We ran r²SCAN+U on Al2Co3Na2O9 (C2/m) (remark: the magnetic order is undecided) and found that its net magnetic moment μ is 0.06 μ_B/atom.
When Al2SiO4F2 (Cm) is calculated with r²SCAN, the net magnetic moment μ is 0.00 μ_B/atom.
When BaTeO4 (C2/c) is calculated with r²SCAN, the net magnetic moment μ is 0.00 μ_B/atom.
We ran r²SCAN on Sr5Pb3 (I4/mcm) and found that its net magnetic moment μ is 0.00 μ_B/atom.
We ran r²SCAN on KOsO3 (P63/mmc) and found that its net magnetic moment μ is 0.00 μ_B/atom.
We ran PBE on Gd2CaSrO5 (Cmcm) and found that its net magnetic moment μ is 0.00 μ_B/atom.
When Rh4TmB4 (P4_2/nmc) is calculated with PBE (remark: 4f moments left out), the net magnetic moment μ is 0.00 μ_B/atom.
We ran r²SCAN on tetragonal TiSrO3 (I4/mcm) and found that its net magnetic moment μ is 0.00 μ_B/atom.
When EuBaCs4Te4 (I222) is calculated with PBE, the net magnetic moment μ is 0.70 μ_B/atom.
When V2Cu3Li3O8 (C2/c) is calculated with r²SCAN, the net magnetic moment μ is 0.00 μ_B/atom.
We ran r²SCAN on Os3Ta2Y (P4/mmm) and found that its net magnetic moment μ is 0.00 μ_B/atom.
We ran PBE on BaBeSbH (P3m1) and found that its net magnetic moment μ is 0.00 μ_B/atom.